Compound; Space group; Case; Functional; Remark; Result
GaMn2S4; Fd-3m; -; PBEsol+DMFT; not the ground state; "long-time d-shell moment in the paramagnet (maximum over sites) 4.197 Bohr magnetons; instantaneous d-shell moment (maximum over sites) 4.287 Bohr magnetons"
Ni4PtCo4; I4/mmm; -1.2% uniaxial strain along [100]; PBEsol+DMFT; -; "long-time d-shell moment in the paramagnet (maximum over sites) 1.071 Bohr magnetons; instantaneous d-shell moment (maximum over sites) 1.700 Bohr magnetons; quasiparticle mass renormalisation 2.482"
L12 Mn3Ge; Pm-3m; -; PBEsol+DMFT; -; "long-time d-shell moment in the paramagnet (maximum over sites) 2.826 Bohr magnetons; instantaneous d-shell moment (maximum over sites) 3.195 Bohr magnetons"
3R-MoSe2; R3m; -; PBEsol+DMFT; -; "long-time d-shell moment in the paramagnet (maximum over sites) 0.000 Bohr magnetons; instantaneous d-shell moment (maximum over sites) 1.756 Bohr magnetons"
TiBaP2; R-3m; -; PBEsol+DMFT; -; "long-time d-shell moment in the paramagnet (maximum over sites) 0.000 Bohr magnetons; instantaneous d-shell moment (maximum over sites) 1.474 Bohr magnetons; quasiparticle mass renormalisation 1.055"
Nb3SnSe6Te2; P3m1; at 4.5 GPa; PBEsol+DMFT; -; "long-time d-shell moment in the paramagnet (maximum over sites) 0.212 Bohr magnetons; instantaneous d-shell moment (maximum over sites) 1.744 Bohr magnetons; quasiparticle mass renormalisation 1.107"
Cr4Cu2CN; Pmm2; +0.75% uniaxial strain along [001]; PBEsol+DMFT; doubtful: differences from other cells or methods may come from unequal k-meshes, smearings or other settings; "long-time d-shell moment in the paramagnet (maximum over sites) 1.051 Bohr magnetons; instantaneous d-shell moment (maximum over sites) 2.332 Bohr magnetons; quasiparticle mass renormalisation 1.703"
Co2Ga2S5; P63/mmc; -; PBEsol+DMFT; -; "long-time d-shell moment in the paramagnet (maximum over sites) 0.792 Bohr magnetons; instantaneous d-shell moment (maximum over sites) 1.524 Bohr magnetons; quasiparticle mass renormalisation 2.798"
CoTa2; I4/mcm; +3% uniaxial strain along [110], other dimensions held; PBEsol+DMFT; -; "long-time d-shell moment in the paramagnet (maximum over sites) 0.103 Bohr magnetons; instantaneous d-shell moment (maximum over sites) 1.445 Bohr magnetons; quasiparticle mass renormalisation 1.084"
CrAu5; C2/m; -; PBEsol+DMFT; -; "long-time d-shell moment in the paramagnet (maximum over sites) 4.421 Bohr magnetons; instantaneous d-shell moment (maximum over sites) 4.491 Bohr magnetons"
In2Fe3; R-3m; -; PBEsol+DMFT; -; "long-time d-shell moment in the paramagnet (maximum over sites) 1.602 Bohr magnetons; instantaneous d-shell moment (maximum over sites) 2.248 Bohr magnetons; quasiparticle mass renormalisation 3.881"
InNi2CoSb; P-6m2; -; PBEsol+DMFT; -; "long-time d-shell moment in the paramagnet (maximum over sites) 0.237 Bohr magnetons; instantaneous d-shell moment (maximum over sites) 1.349 Bohr magnetons; quasiparticle mass renormalisation 1.483"
D022 VNi3; I4/mmm; -; PBEsol+DMFT; -; "long-time d-shell moment in the paramagnet (maximum over sites) 0.272 Bohr magnetons; instantaneous d-shell moment (maximum over sites) 1.903 Bohr magnetons; quasiparticle mass renormalisation 1.404"
TiSeO; P31; -; PBEsol+DMFT; -; "long-time d-shell moment in the paramagnet (maximum over sites) 0.000 Bohr magnetons; instantaneous d-shell moment (maximum over sites) 1.319 Bohr magnetons"
LaCoAl6; P4/mmm; on the lattice of LaCoGa6; PBEsol+DMFT; -; "long-time d-shell moment in the paramagnet (maximum over sites) 0.160 Bohr magnetons; instantaneous d-shell moment (maximum over sites) 1.308 Bohr magnetons; quasiparticle mass renormalisation 1.148"
Hf6RhGa2; P-62m; -; PBEsol+DMFT; -; "long-time d-shell moment in the paramagnet (maximum over sites) 0.048 Bohr magnetons; instantaneous d-shell moment (maximum over sites) 1.243 Bohr magnetons; quasiparticle mass renormalisation 1.004"
marcasite CoN2; -; -; PBEsol+DMFT; -; "long-time d-shell moment in the paramagnet (maximum over sites) 0.268 Bohr magnetons; instantaneous d-shell moment (maximum over sites) 1.390 Bohr magnetons; quasiparticle mass renormalisation 1.470"
CrMo2N; P63/mmc; -; PBEsol+DMFT; -; "long-time d-shell moment in the paramagnet (maximum over sites) 3.285 Bohr magnetons; instantaneous d-shell moment (maximum over sites) 3.645 Bohr magnetons"
CuCo3WTa; R3m; -; PBEsol+DMFT; doubtful: the result may owe much to the strain of another method's geometry; "long-time d-shell moment in the paramagnet (maximum over sites) 0.456 Bohr magnetons; quasiparticle mass renormalisation 1.504"
Cr5Se4; I4/m; -; PBEsol+DMFT; -; "long-time d-shell moment in the paramagnet (maximum over sites) 0.486 Bohr magnetons; instantaneous d-shell moment (maximum over sites) 1.957 Bohr magnetons"
TaVPd10; C2/m; -; PBEsol+DMFT; -; "long-time d-shell moment in the paramagnet (maximum over sites) 1.696 Bohr magnetons; instantaneous d-shell moment (maximum over sites) 2.415 Bohr magnetons; quasiparticle mass renormalisation 2.140"
InCuMn2; F-43m; -; PBEsol+DMFT; -; "long-time d-shell moment in the paramagnet (maximum over sites) 3.391 Bohr magnetons; instantaneous d-shell moment (maximum over sites) 3.570 Bohr magnetons"
WMnSrO6; P312; -; PBEsol+DMFT; -; "long-time d-shell moment in the paramagnet (maximum over sites) 2.942 Bohr magnetons; instantaneous d-shell moment (maximum over sites) 3.143 Bohr magnetons"
Ta8V; I4/mmm; -; PBEsol+DMFT; -; "long-time d-shell moment in the paramagnet (maximum over sites) 0.576 Bohr magnetons; instantaneous d-shell moment (maximum over sites) 1.942 Bohr magnetons; quasiparticle mass renormalisation 1.103"
zincblende NbN; -; at 1.5 GPa; PBEsol+DMFT; -; "long-time d-shell moment in the paramagnet (maximum over sites) 0.144 Bohr magnetons; instantaneous d-shell moment (maximum over sites) 1.642 Bohr magnetons; quasiparticle mass renormalisation 1.144"
VMo2Te4; P-1; on the lattice of Ti2VTe4; PBEsol+DMFT; -; "long-time d-shell moment in the paramagnet (maximum over sites) 2.641 Bohr magnetons; instantaneous d-shell moment (maximum over sites) 2.965 Bohr magnetons"
Ni5Mn; P-62m; -; PBEsol+DMFT; -; "long-time d-shell moment in the paramagnet (maximum over sites) 3.386 Bohr magnetons; instantaneous d-shell moment (maximum over sites) 3.581 Bohr magnetons"
NiHfGe; P-62m; -; PBEsol+DMFT; -; "long-time d-shell moment in the paramagnet (maximum over sites) 0.061 Bohr magnetons; instantaneous d-shell moment (maximum over sites) 1.017 Bohr magnetons; quasiparticle mass renormalisation 1.169"
Co4Y2Si3P; P4mm; -; PBEsol+DMFT; -; "long-time d-shell moment in the paramagnet (maximum over sites) 0.306 Bohr magnetons; instantaneous d-shell moment (maximum over sites) 1.385 Bohr magnetons; quasiparticle mass renormalisation 1.420"
MnCa2S3; P-3m1; on the lattice of Ca2MgS3; PBEsol+DMFT; -; "long-time d-shell moment in the paramagnet (maximum over sites) 4.796 Bohr magnetons; instantaneous d-shell moment (maximum over sites) 4.816 Bohr magnetons"
NbHf3C2Si2; P-3m1; P-3m1 order with 17% unlike pairs; PBEsol+DMFT; -; "long-time d-shell moment in the paramagnet (maximum over sites) 0.139 Bohr magnetons; instantaneous d-shell moment (maximum over sites) 1.697 Bohr magnetons; quasiparticle mass renormalisation 1.035"
WMoS4; Cm; -; PBEsol+DMFT; -; "long-time d-shell moment in the paramagnet (maximum over sites) 0.035 Bohr magnetons; instantaneous d-shell moment (maximum over sites) 1.720 Bohr magnetons"